Simulation summary

| Compound | Case | Theory | Signed vertical distance of Hf above the clean slab's top atoms [angstrom] | Distance of Hf from the ideal lattice position [angstrom] | Shortest Hf–Si distance [angstrom] | q_Bader(Hf) [e] | Maximum displacement of the host atoms [angstrom] |
|---|---|---|---|---|---|---|---|
| single Hf-for-Zr substitution 1.1 Å under the terminating Si plane of ZrSi₂(021) | axes c < a < b | rev-vdW-DF2 | -1.12 | 0.03 | 2.72 | 1.33 | 0.04 |